{"compound": "Hf2NbTi2C5", "space_group": "Imm2", "method": "MACE-MPA-0 (machine-learned potential)", "enthalpy of formation [eV/atom]": -0.85}
{"compound": "BiSbTe3", "space_group": "Cm", "system": "ultrathin sheet, 2 layers thick", "method": "r²SCAN+D3(BJ)", "cleavage energy [J/m²]": 0.48}